Calculated properties

We ran LAK on r2SCAN geometries on cadmium-doped c-BN (F-43m) (Cd on 6.25% of B sites, 5.3×10²¹ Cd atoms per cm³) (neutral dopants arranged periodically, fixed undoped r2SCAN cell, without spin-orbit interaction) (remark: not checked against measurements; its carriers are neither clearly free nor bound; the valence band edge is ill-defined) and found that its energy shift on doping of the lowest component of the split valence band maximum in the majority-spin channel is -0.887 eV, its weight of the valence band maximum (VBM) state in its lowest split level, majority spin is 45 %, its change in energy with doping of the next-to-lowest level split from the top of the valence band, for majority spin is 0.683 eV and its VBM spectral weight in the second lowest of its split levels (majority spin) is 41 %.
When F at the (11-23)[1-100] symmetric tilt grain boundary in hcp Ru (1.21 solute atoms per nm²) is calculated with DFT (PBEsol) (remark: the same calculation in r2SCAN missed its lab check), the solute segregation energy from its most stable site in bulk Ru to the most favourable segregation site (negative for exothermic segregation) is -2.08 eV.
We ran HSE06 ΔSCF on r2SCAN geometries on an O atom (of a hydroxyl; neighbours In at 2.21 Å (which has 6 O), In at 2.24 Å (5 O), In at 2.37 Å (6 O); H at 0.992 Å; 0.99 Å from the defect) at interstitial H (charge +1; as a hydroxyl; nearest metals Ga at 2.5 Å, In at 2.6 Å, In at 2.6 Å, In at 2.9 Å and In at 3.1 Å) in amorphous In-Ga-Zn oxide (In:Ga:Zn = 5:1:3) (remark: a learned potential made the glass; without the cell's charged background, about 0.2 eV higher per unit of positive charge) and found that its core-electron binding energy shift ΔCEBE of O 1s from the O mean in the defect-free film is 1.42 eV.
When the gas-phase dissociative ionization e⁻ + V(NtBu)Br3 → V(NtBu)Br2⁺ + Br + 2 e⁻ is calculated with B2GP-PLYP-D3(BJ)//ωB97X-D3(BJ) (remark: not checked against measurements), the thermochemical onset at 0 K is 11.30 eV.
When Ru(dmbd)(CO)3 adsorbed on Al-terminated RuAl(100) precovered with 22.3 Ru per nm² (1.61 nm² cell, dmbd: 2,3-dimethylbutadiene) is calculated with optB88-vdW//rev-vdW-DF2 (remark: the same calculation in rev-vdW-DF2 missed its lab check on clean surfaces; an adsorbed state may be short-lived; it may split as it lands; the search may have missed a lower arrangement of the layer), the adsorption energy (negative values indicate binding) is -5.26 eV.
We ran rev-vdW-DF2 on r2SCAN+rVV10 geometries on the reaction Ta-N + H2 → Ta-H + H-N of one molecule with one Ta-N bond in amorphous Ta3N5 (at one 2.2 Å bond picked for a low transition state and for a low product, with the attacked Ta bonded to 6 N, and the leaving N to 3 Ta at angles of 94° and 172° to the bond) (remark: the same calculation in r2SCAN+rVV10 missed its lab check on reaction energies; a learned potential made the glass; other bonds change too; the search is unsure in glasses with a metal; the attacked bond doesn't fully break) and found that its reaction energy relative to the gas-phase molecule and the pristine glass (negative = exothermic) is -0.26 eV.
We ran rev-vdW-DF2 on an ordered monolayer of the carboxylic acid C7H6O2 (R-COOH → RCOO* + ½ H2, R = phenyl) on pristine TiC(100) (molecular coverage 3.57 nm⁻², 1 per periodic cell) (remark: not checked against measurements) and found that its per-molecule reaction energy ΔEr (from the uncoated surface and gaseous reactant, ΔEr < 0 favorable) is -1.30 eV, its area-normalised energy of reaction between the uncoated substrate and the vapour (negative when exothermic) is -4.7 eV/nm² and its work function of the bare surface is 4.68 eV.
When a random atom in a-In-Zn-O (cation ratio In:Zn = 1:1) (undefected) is calculated with r2SCAN ΔSCF (remark: not checked against measurements; a learned potential made the glass), the In 3d core-level shift (CLS) averaged over 14 sites and referenced to the mean In binding energy in the defect-free film is 0.08 eV, the In 3d binding energy minus its mean over In atoms in the defect-free film, lowest of 14 sites is -0.26 eV, the ΔBE(In 3d) relative to the In mean in the defect-free film (max of 14 sites) is 0.62 eV, the 1σ of the In 3d CLS (N = 14 sites) is 0.30 eV, the In 3d core-level shift (CLS) averaged over the 7 sites with 5 O as bonded neighbours and referenced to the mean In binding energy in the defect-free film is -0.05 eV and the In 3d core-level shift (CLS) averaged over the 7 sites with 6 O as bonded neighbours and referenced to the mean In binding energy in the defect-free film is 0.20 eV.
When gaseous MoBr5 (name: molybdenum pentabromide) is calculated with binary-encounter-Bethe (BEB) theory on G0W0 levels//ωB97X-D3(BJ) (remark: not checked against measurements), the σ_ion (total, electron impact, 10 eV) is 0.158 Å², the σ_ion (total, electron impact, 12 eV) is 1.86 Å², the σ_ion (total, electron impact, 15 eV) is 6.51 Å², the σ_ion (total, electron impact, 20 eV) is 13.5 Å², the σ_ion (total, electron impact, 30 eV) is 21.5 Å² and the σ_ion (total, electron impact, 50 eV) is 26.6 Å².
We ran HSE06 on r2SCAN geometries on a Zn atom (bonded to 4 O; to 3 O without the defect; 3.46 Å from the defect) at an O vacancy holding one H (charge +1; as H on metal; the missing O was bonded to 2 Ga and 1 Zn; nearest metals Ga at 1.9 Å, Ga at 2.0 Å, Zn at 2.6 Å, Zn at 3.0 Å and Zn at 3.4 Å) in amorphous Ga-Zn oxide (Ga:Zn = 1:5) (remark: such values missed their lab check; a learned potential made the glass; the sign means little, as η is near 1) and found that its ⁶⁷Zn NMR quadrupolar coupling parameter C_Q is -38.6 MHz.
When Si at the Σ19 symmetric tilt GB with boundary plane (116) and tilt axis [1-10] in bcc W (taking the place of tungsten atoms, 3.23 solute atoms per square nanometre) is calculated with PBEsol + Landauer transport (remark: the same calculation in r2SCAN missed its lab check on pure metals' clean boundaries; the functionals differ widely on the added resistance; may not be converged), the solute-induced increase in specific grain boundary resistance is 0.16 fΩ m², the resistance-area product is 1.34 fΩ m², the mean probability of electron backscattering at the interface is 56.2 % and the Landauer conductance per unit area is 0.4198 ×10¹⁵ S/m².
We ran harmonic transition-state theory on r2SCAN+rVV10//rev-vdW-DF2 on the dissociation of adsorbed SiHCl3 into adsorbed SiHCl2 and Cl on Ni/Si-terminated NiSi(111) with 7.8 preadsorbed Ni atoms per nm² (periodic surface cell of 1.16 square nanometres) (remark: the same calculation in rev-vdW-DF2 missed its lab check on clean surfaces' barriers; an adsorbed state may be short-lived; it may split as it lands; only an estimate, as no saddle converged) and found that its log10(k1/s⁻¹), forward step, T = 200 °C is 10.6, its log10(k1/s⁻¹), forward step, T = 300 °C is 10.9 and its log10(k1/s⁻¹), forward step, T = 400 °C is 11.1.